Simulation summary

Task: estimate the r2SCAN meta-GGA result for Gd2ZrPt2 (R-3).
Answer: volume per atom 23 A^3/atom

Q: What does r2SCAN+U give for Al1 Fe1 O8 Sb2 (P2/m, No. 10)?
A: The ρ is 5.90 g/cc and the decomposition energy (negative if stable) is 10 meV per atom.

Task: estimate the r2SCAN meta-GGA result for Hg2Zn2OF6 (Fd-3m).
Answer: r2SCAN-calculated ε_inf 3.43

Task: estimate the r2SCAN+D3 result for Br3 Cl14 P1 (R3, No. 146).
Answer: formation energy per atom -0.4 eV/atom

Task: estimate the GGA-PBE result for TaWAl (P3m1).
Answer: net spin moment 0.0 μB/atom

Q: What does r2SCAN+rVV10 give for Ge1 Li1 P1 (P6₃mc, No. 186)?
A: The net spin moment is 0.0 μB/atom.

Task: estimate the r2SCAN+rVV10 result for silver aluminum ditelluride (P4₁2₁2, No. 92).
Answer: ρ 5.11 g/cc, decomposition energy (negative if stable) 69 meV per atom and cohesive energy per atom 3.31 eV/atom

Measurements on GdMn2 (Fd-3m) find a saturation moment per atom of 0.967 μB (C15, 4.2 K, extrapolated to infinite field, magnetization).
Task: estimate the r2SCAN+rVV10 result for GdMn2 (Fd-3m).
Answer: net spin moment 0.0 μB/atom

Q: What does GGA-PBE give for Sb2AsS2 (C2/m)?
A: The formation energy per atom is -0.2 eV/atom.

Q: What does r2SCAN+U give for Co1 Li4 O6 Ti1 (C2, No. 5)?
A: The ρ is 3.79 g/cc and the decomposition energy (negative if stable) is 17 meV per atom.

Q: What does r2SCAN meta-GGA give for Ba1 Cs1 Fe2 N1 O3 (P-1, No. 2)?
A: The volume per atom is 17 A^3/atom.

Q: What does r2SCAN+U give for Ag1 Co1 Cu1 F6 (Pc, No. 7)?
A: The site magnetic moment (max.) is 3.03 μB, the magnetization is 0.00 T and the energy of the lowest non-ferromagnetic order relative to the ferromagnetic state is -72 meV per magnetic atom.

Task: estimate the r2SCAN+rVV10 result for Al1 Cr1 V1 Zr1 (F-43m, No. 216).
Answer: volume per atom 17 A^3/atom

Task: estimate the r2SCAN meta-GGA result for O5 Sr2 V2 (P4/mmm, No. 123).
Answer: site magnetic moment (max.) 1.19 μB, magnetization 0.00 T, absolute value of the spin polarization at E_F 0.0 % and energy of the lowest non-ferromagnetic order relative to the ferromagnetic state -47 meV per magnetic atom

Task: estimate the r2SCAN meta-GGA result for Cu1 Pd3 Sn8 (Pm-3m, No. 221).
Answer: bulk modulus B 85 GPa

Q: What does r2SCAN meta-GGA give for C1 Gd4 N4 Th1 (I4/mmm, No. 139)?
A: The calculated energy band gap is 0.0 eV.

Q: What does r2SCAN+rVV10 give for As1 I1 Te1 (P3m1, No. 156)?
A: The ρ is 5.72 g/cc, the decomposition energy (negative if stable) is -31 meV per atom and the cohesive energy per atom is 2.46 eV/atom.

Task: estimate the r2SCAN meta-GGA result for Ni2 Y12 Zn5 (Immm, No. 71).
Answer: net spin moment 0.0 μB/atom

Task: estimate the r2SCAN+rVV10 result for Cl1 Mn1 O3 (Cmc2₁, No. 36).
Answer: ρ 2.80 g/cc, decomposition energy (negative if stable) 334 meV per atom and cohesive energy per atom 3.63 eV/atom

Q: What does r2SCAN+rVV10 give for Lu2CuSe3Cl (P3m1)?
A: The ρ is 6.81 g/cc, the decomposition energy (negative if stable) is 77 meV per atom and the cohesive energy per atom is 4.95 eV/atom.

Task: estimate the r2SCAN+rVV10 result for Ba1 P3 (C2/m, No. 12).
Answer: Debye sound velocity 2.91 km s⁻¹, maximum sound velocity over all directions 4.99 km s⁻¹, slowest speed of sound in any crystal direction 2.37 km s⁻¹, polycrystalline specific acoustic impedance ρv_L 18.1 MRayl and Cahill–Watson–Pohl κ_L,min at T = 300 K 0.61 W/mK

Q: What does GGA-PBE give for B3 Mo5 (I4/mcm, No. 140)?
A: The modulus of elasticity in shear is 165 GPa and the Young's modulus is 417 GPa.

Q: What does r2SCAN meta-GGA give for Ca1 Cd1 Cl1 F3 (R3m, No. 160)?
A: The formation energy per atom is -3.0 eV/atom.

Task: estimate the r2SCAN+U result for Co2F5 (Cm) (remark: the magnetic order is undecided).
Answer: net spin moment 0.1 μB/atom